First-principles data

| Formula | Symmetry | System | lab value | Theory | Remark | Result |
|---|---|---|---|---|---|---|
| SnS | Pnma | (110) surface, 3.8 Å film | SnS (Pnma): ionisation energy 4.71 eV (single crystal, 300 K, XPS) | PBEsol | - | ionization potential 5.15 eV |
| Ge1 Sb2 Se2 Te2 | R3m | two-dimensional crystal, 2 layers | - | rev-vdW-DF2 | - | mean distance to the nearest neighbour 2.877 Å; height between the outermost atoms 24.44 Å; mean spacing of the layers 13.51 Å |
| ordered Zr₀.₅Ti₀.₅SeS | P3m1 | P_S center (site 3 of 4), 1 in 12 | - | SevenNet-0 (machine-learned potential) | doubtful: it includes the strain energy of another functional's geometry | substitution energy 1.93 eV |
| β-AuSe | C2/m | (010) face, 5.6 Å film | - | PBE | - | work function 4.38 eV |
| CuAu-type NiPt | - | (110) face, 11.4 Å film | - | EAM (force field) | - | surface energy 2.48 J/m² |
| TiVCo2Si2 | Pmn21 | neutral Ti-on-V antisite, 24-atom cell | - | PBE | - | mean outward shift of the defect site's first shell of neighbours 0.015 Å; largest shift of a host atom 0.050 Å |
| C1 Mo3 P2 | R32 | - | - | PBEsol | - | bulk modulus 268 GPa |
| ordered Hf₀.₄Zr₀.₆N | C2/m | V_N (q = 0) center (site 3 of 3), 30-atom cell | - | PBEsol | - | density of states within about 0.4 eV of the Fermi level 0.336 states/eV per atom |